First-principles data

Task: estimate the GGA-PBEsol result for substitutional Zn on the Fe site in tetragonal Fe2PtNi (space group I4/mmm, No. 139) (1/16 substitution).
Answer: a 3.642 Å, unit cell dimension c 7.335 Å, average distance from the impurity site to the 12 nearest atoms 2.606 Å and relative change in volume per atom 0.303 %

Q: What does r²SCAN give for triclinic Cu2InAlSSe3 (space group P1, No. 1)?
A: The a is 5.623 Å, the unit-cell edge length b is 5.624 Å and the unit cell dimension c is 6.856 Å.

Q: What does r2SCAN+rVV10 give for substitutional Br on the Cl site in tetragonal TlCdF2Cl (space group P4mm, No. 99) (16.7% Br doping)?
A: The a is 4.415 Å, the unit cell dimension c is 5.373 Å, the average distance from the impurity site to its closest neighbour is 2.638 Å and the relative change in volume per atom is 1.238 %.

Q: What does r²SCAN give for rhombohedral SnGe3Te4 (space group R3m, No. 160)?
A: The a is 8.525 Å and the unit cell dimension c is 11.34 Å.

Q: What does r²SCAN give for substitutional Au on the Ir site in tetragonal ZrIr2Cu (space group P4/mmm, No. 123) (6.25% Au doping)?
A: The a is 4.012 Å, the unit cell dimension c is 3.759 Å, the average distance from the impurity site to the 12 nearest atoms is 2.812 Å and the relative change in volume per atom is 0.649 %.

Q: What does r²SCAN give for monoclinic TiSn3S6Se2 (space group C2, No. 5)?
A: The a is 12.63 Å, the unit-cell edge length b is 7.397 Å and the unit cell dimension c is 7.397 Å.

Q: What does r2SCAN+rVV10 give for substitutional Si on the N site (site 2 of 4) in trigonal AlB2N2P (space group P3m1, No. 156) (25% Si doping)?
A: The a is 2.739 Å, the unit cell dimension c is 20.02 Å, the average distance from the impurity site to the 3 nearest atoms is 2.094 Å and the relative change in volume per atom is 4.504 %.

Q: What does r²SCAN give for substitutional Ga on the Ge site in tetragonal Ru4GeSi3 (space group P4/mmm, No. 123) (1/4 substitution)?
A: The a is 2.933 Å, the unit cell dimension c is 11.77 Å, the average distance from the impurity site to the 8 nearest atoms is 2.601 Å and the relative change in volume per atom is -0.172 %.

Task: estimate the r²SCAN result for substitutional Hg on the Al site in orthorhombic Ni4Cu3Al (space group Pmm2, No. 25) (1/4 substitution).
Answer: a 2.564 Å, unit-cell edge length b 8.172 Å, unit cell dimension c 4.325 Å, average distance from the impurity site to the 12 nearest atoms 2.581 Å and relative change in volume per atom 1.965 %

Q: What does r2SCAN+D3(BJ) give for substitutional Cl on the Se site in skippenite (Bi2Se2Te) (1/14 substitution)?
A: The a is 4.270 Å, the unit cell dimension c is 29.64 Å, the average distance from the impurity site to the 3 nearest atoms is 2.971 Å and the relative change in volume per atom is 0.535 %.

Q: What does HSE06 give for Sn substituting for Bi (3-fold site) in CaBi2TiO6 (space group R3) (1 in 6)?
A: The a is 5.759 Å, the unit cell dimension c is 14.52 Å, the average distance from the impurity site to the 3 nearest atoms is 2.117 Å and the relative change in volume per atom is -1.788 %.

Q: What does r²SCAN give for tetragonal Ba3In2O5Se (space group P4/mmm, No. 123)?
A: The a is 4.224 Å and the unit cell dimension c is 11.70 Å.

Task: estimate the r²SCAN result for orthorhombic TiCoGeSi (space group Pmn2_1, No. 31).
Answer: a 3.786 Å, unit-cell edge length b 5.705 Å, unit cell dimension c 4.959 Å, crystal density 6.434 g cm⁻³, avg. NN distance rNN 2.399 Å and minimum interatomic distance 2.309 Å

Q: What does r²SCAN give for substitutional Ga on the Cd site in tetragonal cadmium germanium nitride (space group I-42d, No. 122) (1/10 substitution)?
A: The a is 4.865 Å, the unit cell dimension c is 8.764 Å, the average distance from the impurity site to the 4 nearest atoms is 2.035 Å and the relative change in volume per atom is -0.643 %.

Q: What does r²SCAN give for substitutional N on the S site (site 2 of 2) in rhombohedral La8As3PS4 (space group R-3m, No. 166) (1/8 substitution)?
A: The a is 8.508 Å, the unit cell dimension c is 20.63 Å, the average distance from the impurity site to the 6 nearest atoms is 2.788 Å and the relative change in volume per atom is -1.835 %.

Q: What does r²SCAN give for Pt5Ag6 (space group Cm)?
A: The a is 14.67 Å, the unit-cell edge length b is 2.796 Å and the unit cell dimension c is 8.697 Å.